First-principles data

rev-vdW-DF2 predicts that the band of the bend of CH bonded to two C (mixed with the C-C stretch of CH bonded to two C; the highest in wavenumber of 9 such; one mode per cell) at the reacting site after the step N-H* + SiPh(OMe)3 → N-SiPh(OMe)2* + MeOH on β-Si$_3$N$_4$(0001) covered with NH$_2$ (6.0 nm⁻²) and NH (6.0 nm⁻²) (1.5 nm² supercell) (remark: such values missed their lab check in r2SCAN+rVV10; the product may have lower forms) has a harmonic wavenumber of 1471 cm-1.
rev-vdW-DF2 gives the band of the Si-O stretch of OH bonded to Si (mixed with the bend of OH bonded to Si; motion of the slab's own bonds; the highest in wavenumber of 3 such; one mode per cell) at the reacting site after the step O-H* + SiMe3Cl → O-SiMe3* + HCl on amorphous SiO$_2$ surface with 4.1 OH groups per nm² (1.5 nm² supercell) (remark: such values missed their lab check in r2SCAN+rVV10; one small patch, and a learned potential made the glass; the product may have lower forms) a harmonic wavenumber of 1041 cm-1.
PBEsol predicts that the band of the skeletal bend at N bonded to two C and Ge (mixed with the Ge-N stretch of N bonded to two C and Ge; skeletal bend at Ge bonded to three Ge and N; one mode per cell) at the reacting site after the step Hf(NMe2)4 → Hf(NMe2)3* + NMe2* on bare Ge(100), with buckled dimers (p(2×2)) (1.3 nm² cell) (remark: another conformer than in r2SCAN+rVV10; the product may have lower forms) has a harmonic wavenumber of 327 cm-1.
r2SCAN+rVV10 gives the band of the bend of CH bonded to two C and Ru (mixed with the C-C stretch of CH bonded to two C and Ru; the highest in wavenumber of 6 such; 2 modes per cell) at the reacting site after the step Si-H* + RuCp2 → Si-Ru(C5H5)* + CpH on Si(100)-(2×1):H with one H bonded to each Si of every dimer (1.2 nm² supercell) (remark: the product may have lower forms) a harmonic wavenumber (intensity-weighted mean) of 1431 cm-1 and a harmonic wavenumber with D in place of H of 1308 cm-1.
PBEsol at r2SCAN's lattice gives N on O's site next to a vacancy of O in alpha-Al2O3 in R-3c (charge +3, C2 symmetry, local vibrational mode: the only one) (remark: its lab check passed, but had no case like this) a harmonic wavenumber of 1004 cm-1.
HSE06 at r2SCAN's lattice predicts that Mg on Hf's site next to N on O's site in HfZrO4 in Pc (polar orthorhombic phase, Hf and Zr in alternate (001) planes, charge +3, at a 3-fold site of O, C1 symmetry, local vibrational mode: the 3rd highest of 3) (remark: its lab check passed, but had no case like this) has a harmonic wavenumber of 891 cm-1.
PBEsol gives the band of the C-C stretch of CH3 bonded to C (mixed with the rock of CH3 bonded to C; skeletal bend at C bonded to three C and N; the highest in wavenumber of 3 such; 2 modes per cell) at the reacting site before the step O-H* + O-SiH2(NHtBu)* → (O)2SiH2* + tBuNH2 (earlier: SiH2(NHtBu)2 binds at O-H and loses NHtBu as tBuNH2) on amorphous InGaZnO$_4$ surface with 6.9 OH groups per nm² (1.2 nm² supercell) (remark: such values missed their lab check in r2SCAN+rVV10; one small patch, and a learned potential made the glass) a harmonic wavenumber (intensity-weighted mean) of 1226 cm-1.
PBEsol gives the band of the bend of CH bonded to two C, Pt and Ru (mixed with the C-C stretch of CH bonded to two C, Pt and Ru; C-C stretch of CH2 bonded to C and Ru; the 4th highest in wavenumber of 8 such; one mode per cell) at the reacting site after the step Pt(MeCp)Me3 → C9H15Pt* + H* (Pt(MeCp)Me3 dissociates at a C-H bond of the ring's methyl) on bare Ru(0001) (1.0 nm² cell) (remark: such values missed their lab check in r2SCAN+rVV10; the product may have lower forms) a harmonic wavenumber of 1147 cm-1.
rev-vdW-DF2 gives the band of the bend of OH bonded to two Hf (the highest in wavenumber of 3 such; one mode per cell) at the reacting site before the step O-H* + O-HfCl3* → (O)2HfCl2* + HCl (earlier: HfCl4 binds at O-H and loses Cl as HCl) on hydroxylated monoclinic HfO2(-111), with 2.3 terminal OH and 2.3 bridging OH per nm² (1.3 nm² cell) (remark: such values missed their lab check in r2SCAN+rVV10) a harmonic wavenumber of 1081 cm-1.